DFT results

According to HSE, MgCd2ZnSe4 (space group R3m, no. 160) (on the lattice of MgCd2ZnS4) has an average nearest-neighbor distance ⟨d_NN⟩ of 2.454 Å and an average of the 4 shortest interatomic distances from the Se site of 2.479 Å.
According to r²SCAN, SrZrPbO5 (space group P-1, no. 2) (on the lattice of CaZrPbO5) has an average nearest-neighbor distance ⟨d_NN⟩ of 2.108 Å and an average of the 6 shortest interatomic distances from the Sr site of 2.527 Å.
At the r²SCAN level, MgO (space group Fm-3m, no. 225) (+2% uniaxial strain along [001], other dimensions held) shows an average nearest-neighbor distance ⟨d_NN⟩ of 2.097 Å, a smallest first-neighbour distance of oxygen of 2.097 Å and a longest O–X distance (X = first-shell neighbor) of 2.139 Å.
According to HSE, monoclinic Cu2SiS3 (+5.4% shear strain between [010] and [100]) has an average nearest-neighbor distance ⟨d_NN⟩ of 2.178 Å, a smallest first-neighbour distance of sulfur of 2.085 Å and a longest S–X distance (X = first-shell neighbor) of 2.409 Å.